We ran r2SCAN on NiIr2Pt (P4mm, #99) and found that its B is 275 GPa. When Pd2Si (R-3m, #166) is calculated with r2SCAN, the real part of the relative permittivity at 633 nm is -2.5 and the imaginary part of the dielectric constant at a wavelength of 633 nm is 14. When SrSc3(BO3)4 (R32, #155) is calculated with r2SCAN, the magnetization M is 0.1 μB/atom. We ran HSE06 on Ca6Sn2NCl (Fm-3m, #225) and found that its computed electronic band gap is 0.5 eV.